{"formula": "substitutional O on one Si site 0.4 Å below the Si-terminated TaSi₂(101̄2) surface", "case": "O relaxes off the site", "xc": "rev-vdW-DF2", "remark": "this method missed its lab check on pure metals", "formation energy of substitutional O on the Si site relative to H₂O(g) − H₂(g) and Si(s) [eV]": -0.66, "energy of segregation from the corresponding site 4.2 Å deep to this site (negative if favorable) [eV]": -3.26}
{"formula": "Ga substituting for one Ir atom at a depth of 4.4 Å in Ir(111)", "xc": "RPBE on rescaled rev-vdW-DF2 geometries", "remark": "the same calculation in rev-vdW-DF2 missed its lab check on pure metals", "substitution energy of Ga for Ir (Ga referenced to gas-phase GaH₃ minus 3/2 H₂, Ir to solid Ir) [eV]": -1.31}
{"formula": "substitutional Cu on one Si site 4.1 Å below the Si-terminated NbSi₂(101̄2) surface", "xc": "rev-vdW-DF2", "remark": "this method missed its lab check on pure metals", "reaction energy ΔE for host + Cu(s) → Cu-substituted host + Si(s) [eV]": 1.50}
{"formula": "substitutional Pt on the Si site 3.1 Å below the Ni-terminated δ-Ni₂Si(100) surface", "case": "axes b < a < c", "xc": "rev-vdW-DF2", "remark": "this method missed its lab check on pure metals; the clean slab may be magnetic; a whole plane shifted sideways, so it may depend on the slab's size", "reaction energy ΔE for host + Pt(s) → Pt-substituted host + Si(s) [eV]": 2.08}
{"formula": "Al in place of one Ru atom 4.4 Å below the Ru(10-11) surface", "xc": "RPBE on rescaled rev-vdW-DF2 geometries", "remark": "the same calculation in rev-vdW-DF2 missed its lab check on pure metals", "reaction energy ΔE for host + Al(s) → Al-substituted host + Ru(s) [eV]": -0.70}
{"formula": "Hf in place of one Co atom in the top plane of the ferromagnetic Co(0001) surface", "xc": "rev-vdW-DF2", "remark": "this method missed its lab check on pure metals", "substitution energy of Hf for Co relative to solid Hf and ferromagnetic bulk Co [eV]": -0.75, "energy of segregation from the corresponding site 4.0 Å deep to this site (negative if favorable) [eV]": -0.72}
{"formula": "Hf substituting for one Al atom in the outermost atomic layer of Al-terminated Al₃Ti(110)", "xc": "rev-vdW-DF2", "remark": "this method missed its lab check on pure metals", "reaction energy ΔE for host + Hf(s) → Hf-substituted host + Al(s) [eV]": 1.32, "energy of segregation from the corresponding site 5.4 Å deep to this site (negative if favorable) [eV]": 0.18}
{"formula": "Ru substituting for one Cu atom at a depth of 2.1 Å in Cu(111)", "xc": "BEEF-vdW on rescaled rev-vdW-DF2 geometries", "remark": "the same calculation in rev-vdW-DF2 missed its lab check on pure metals", "reaction energy ΔE for host + Ru(s) → Ru-substituted host + Cu(s) [eV]": 1.07, "energy of segregation from the corresponding site 4.1 Å deep to this site (negative if favorable) [eV]": 0.17}